Simulation summary

Formula  Space group  Case  Functional  Mean atomic volume [Å^3/atom]
tetragonal ordered Zr0.5Ti0.5NiGe2  P4mm, No. 99  P = 20 GPa  HSE06  14